Simulation summary

Within HSE06 ΔSCF on r2SCAN geometries, an In atom (with a share of the trapped electrons; neighbours O at 2.14, 2.19, 2.41 and 2.44 Å; nearest metal Ga at 2.98 Å; 1.62 Å from the defect) at an O vacancy (charge 0; the missing O was bonded to 1 In and 2 Ga; nearest metals In at 1.6 Å, Ga at 1.7 Å, Ga at 2.9 Å, In at 3.1 Å and Zn at 3.4 Å) in amorphous In-Ga-Zn oxide (In:Ga:Zn = 1:2:1) (remark: not checked against measurements; a learned potential made the glass; includes a lasting rearrangement of the glass) is found to have an In 3d core-level shift (CLS) from the mean In binding energy in the pristine film of -0.64 eV.